DFT results

BaSr5O6 (space group P-62m) was studied in rigid-ion Morse (force field), where its bulk modulus K equals 69 GPa. In5NP4 (space group R3m) was studied in SevenNet-0 (machine-learned potential), where its bulk modulus K equals 62 GPa. MgCdHgTe3 (space group Cm) was studied in r2SCAN, where its bulk modulus K equals 39 GPa. ZrTa2Si2 (space group P4/mbm) was studied in HSE06, where its bulk modulus K equals 198 GPa. SnPbHgO2Cl2 (space group Cm) was studied in MACE-MPA-0 (machine-learned potential), where its bulk modulus K equals 23 GPa. Within SevenNet-l3i5 (machine-learned potential), BaCaHgF6 (space group Imm2) is found to have a bulk modulus K of 81 GPa. GaAl2As2Bi (space group I-4m2) was studied in PBEsol, where its bulk modulus K equals 59 GPa. Within PBEsol, VIrGa (space group P-62m) is found to have a bulk modulus K of 234 GPa.